* K4YNp3O12 (Im-3m): r2SCAN volume 15.5 Å³ per atom
* Ta2Ru2SbAs (Pm): r2SCAN bulk modulus 198 GPa
* K3La2YS6 (C2/m): HSE06 calculated least direct gap 3.63 eV, calculated band gap with spin-orbit coupling 3.38 eV
* HS2IO8 (P2_1/c): r²SCAN+rVV10 electron density of states mass 8.4 m_e, effective density of conduction states at 300 K 6.1e+20 per cm³, distance to the next conduction band 0.00 eV, hole mass 5.0 m_e, hole density of states mass 6.4 m_e, effective density of valence states at 300 K 4.1e+20 per cm³